Simulation summary

At the r2SCAN meta-GGA level, B2MoNb2Ru5 (space group P4/mbm, tetragonal) shows a mean Bader basin volume (Nb) of 13.0 Å³, a mean Bader basin volume (Mo) of 13.4 Å³, a mean Bader basin volume (Ru) of 15.4 Å³ and a mean Bader basin volume (B) of 7.1 Å³.

According to r2SCAN meta-GGA, In12Ir6Sr (space group R-3m, rhombohedral) has a mean Bader basin volume (Sr) of 23.4 Å³, a mean Bader basin volume (Ir) of 24.9 Å³ and a mean Bader basin volume (In) of 20.0 Å³.

According to r2SCAN meta-GGA, Ca2GaPt4Si3 (space group P-4m2, tetragonal) has a mean Bader basin volume (Ca) of 12.9 Å³, a mean Bader basin volume (Pt) of 24.7 Å³, a mean Bader basin volume (Ga) of 13.5 Å³ and a mean Bader basin volume (Si) of 12.8 Å³.

According to r2SCAN meta-GGA, ClLuO4W (space group P-1, triclinic) has a mean Bader basin volume (Lu) of 12.1 Å³, a mean Bader basin volume (W) of 11.1 Å³, a mean Bader basin volume (O) of 15.8 Å³ and a mean Bader basin volume (Cl) of 29.9 Å³.

At the r2SCAN meta-GGA level, G-phase Nb6Ni16Si7 shows a mean Bader basin volume (Nb) of 14.1 Å³, a mean Bader basin volume (Ni) of 11.6 Å³ and a mean Bader basin volume (Si) of 11.1 Å³.

According to r2SCAN meta-GGA, F6MgTa (space group C2/m, monoclinic) has a mean Bader basin volume (Mg) of 4.5 Å³, a mean Bader basin volume (Ta) of 11.4 Å³ and a mean Bader basin volume (F) of 15.8 Å³.

According to r2SCAN meta-GGA, Ga4Ru4Sr3 (space group I-43m, cubic) has a mean Bader basin volume (Sr) of 19.6 Å³, a mean Bader basin volume (Ru) of 21.7 Å³ and a mean Bader basin volume (Ga) of 22.3 Å³.

At the r2SCAN meta-GGA level, CuGe13PSi17 (space group Pm, monoclinic) shows a mean Bader basin volume (Cu) of 15.5 Å³, a mean Bader basin volume (Ge) of 22.7 Å³, a mean Bader basin volume (Si) of 19.7 Å³ and a mean Bader basin volume (P) of 22.6 Å³.